We ran r²SCAN + spin-orbit coupling on MnCoRhSb (F-43m) and found that its orbital moment of Mn for a-axis magnetisation is 0.018 μB, its orbital moment of Co for a-axis magnetisation is 0.049 μB and its orbital moment of Rh for a-axis magnetisation is 0.019 μB.